Crystal; Symmetry; Case; Functional; Remark; Result
Al6CuNi5; Immm; -; PBEsol; -; energy of formation -0.47 eV/atom
MgCuTeF; P4/nmm; -; PBEsol; -; volume 16.4 Å³/atom
LiMgLaPd2; I-4m2; -; r²SCAN; -; lowest optical phonon at the zone centre (negative if imaginary) 81.64 cm⁻¹
WMo2Cr; F-43m; -0.75% biaxial strain in the (001) plane; r²SCAN; -; "density 12.21 g/cm³; mean distance to the nearest neighbour 2.663 Å; shortest distance from Mo to its first shell of neighbours 2.663 Å; longest distance from Mo to its first shell of neighbours 2.663 Å; strain normal to the (001) plane 0.487 %"
MgBeSn2P2As2; P1; -; HSE06; -; lowest optical phonon at the zone centre (negative if imaginary) 83.79 cm⁻¹
ScIn2Al; P4/mmm; -; HSE12s; doubtful; mean Fermi velocity 5.334 10⁵ m/s
Mn4CoPd; P4/mmm; -; PBEsol+DMFT; -; theoretical band gap 0.00 eV
BeZnTe2; Pmn21; -2.4% uniaxial strain along [001]; r²SCAN; -; "lattice constant a 4.188 Å; lattice constant b 8.403 Å; lattice constant c 5.741 Å; density 5.417 g/cm³; mean distance to the nearest neighbour 2.485 Å; shortest distance from Be to its first shell of neighbours 2.440 Å"
Cs2KRbTe2; P-4m2; -; GW (G₀W₀@HSE06); -; theoretical band gap 3.36 eV
CuGaO2; I-42d; -; WC; -; density of states within about 0.2 eV of the Fermi level 0.555 states/eV per atom
SrO2; Cmcm; -3% uniaxial strain along [100]; r²SCAN; -; theoretical smallest direct gap 3.357 eV
Pb3SnS4; R-3m; +1.2% biaxial strain in the (0001) plane; LDA; -; volume 24.4 Å³/atom